Crystal & Case & Functional & Remark & Result \\
\hline
Na$_2$Si$_2$O$_5$ (amorphous) & one H2O molecule, at one cell's bottleneck, in a ring of 1 Na, 5 Si and 6 O atoms, centred 2.21 Å from the nearest atom of the undisturbed glass, closest contact H to O 1.58 Å, at the transition state & r²SCAN+rVV10 & a learned potential made the glass; for the intact gas, which may also react with the glass; a lower path may be missing & q$_{Bader}$(molecule) -0.06 e; max. bond length (molecule) 0.978 Å; maximum host-atom displacement 0.35 Å; strain energy of the glass network 0.59 eV \\
GeSe$_2$ (amorphous) & one HCl molecule, at rest in the lowest-energy site of one cell, centered 3.39 Å from the nearest atom of the pristine glass, shortest contact H–Se 2.34 Å & r²SCAN+rVV10 & a learned potential made the glass & q$_{Bader}$(molecule) -0.09 e; molecular bond length 1.318 Å; maximum host-atom displacement 0.27 Å; strain energy of the glass network 0.05 eV \\
GeS$_2$ (amorphous) & one NH3 molecule, at the TS, bottleneck of one cell, d(center–nearest atom) = 2.59 Å in the unperturbed host, guest–host d$_{min}$ = 2.41 Å for H···S & r²SCAN+rVV10 & a learned potential made the glass; one of the path's saddles is unconfirmed, so the barrier may be too low; a lower path may be missing & q$_{Bader}$(molecule) 0.05 e; max. bond length (molecule) 1.019 Å; maximum host-atom displacement 0.76 Å; strain energy of the glass network 0.26 eV \\